DFT-r2SCAN predicts that SrZrAs₂O₈ (space group #12) has a valence-band separation Ev1 − Ev2 of 0.20 eV.
r2SCAN+rVV10 predicts that Rb₂GeOSeS (space group #12) has a valence-band separation Ev1 − Ev2 of 0.03 eV.